First-principles data

Task: estimate the PET-OMAD-S (machine-learned potential) result for Hf3ZrN [Pm-3m].
Answer: bulk modulus 136 GPa